Calculated properties

HSE06 predicts that the manganese ruthenium phosphide MnRuP4 (P2/m) has a formation energy of -0.4 eV/atom.

AM05 gives the magnesium yttrium selenide MgY4Se7 (Cm) (remark: doubtful: it includes the strain energy of another functional's geometry) a formation energy of -1.8 eV/atom.

r2SCAN predicts that the yttrium cobalt ruthenium phosphide Y2CoRu3P4 (C222) has a formation energy of -1.1 eV/atom.

r²SCAN+SOC predicts that GaInNSb (Pmn21) has a formation energy of 0.0 eV/atom.

AM05 predicts that TiWNi2Zn2 intermetallic (P-3m1) has a formation energy of -0.2 eV/atom.

r²SCAN+D3(BJ) predicts that HfZrPtTe6 (P3m1) has a formation energy of -0.8 eV/atom.

SevenNet-0 (machine-learned potential) gives Pd2AuSn intermetallic (Fm-3m) a formation energy of -0.4 eV/atom.

r2SCAN predicts that the vanadium molybdenum phosphide VMoP2 (Imm2) has a formation energy of -0.8 eV/atom.

HSE06 gives the gallium aluminum arsenide Ga3AlAs4 (Pmm2) (remark: doubtful: it includes the strain energy of another functional's geometry) a formation energy of -0.5 eV/atom.

r2SCAN predicts that La3In2 (I4/mmm) (remark: doubtful: it relaxed to a cell whose proportions differ from the given one's by over 8%) has a formation energy of -0.5 eV/atom.

PBEsol predicts that Ti6AgIn intermetallic (Pm-3) has a formation energy of -0.1 eV/atom.

r2SCAN gives the beryllium mercury sulfide Be3HgS4 (P-43m) a formation energy of -0.9 eV/atom.

optB88-vdW gives the yttrium ruthenium iridium silicide YRuIrSi2 (I-4m2) (remark: doubtful: it includes the strain energy of another functional's geometry) a formation energy of -1.0 eV/atom.

optPBE-vdW predicts that Au3PSe4 (I-42m) has a formation energy of 0.1 eV/atom.

SCAN+rVV10 predicts that the titanium aluminum tin carbide Ti4AlSnC2 (P-6m2) (remark: doubtful: it includes the strain energy of another functional's geometry) has a formation energy of -0.8 eV/atom.

optPBE-vdW gives the vanadium silicide V2Si (I4/mcm) a formation energy of -0.4 eV/atom.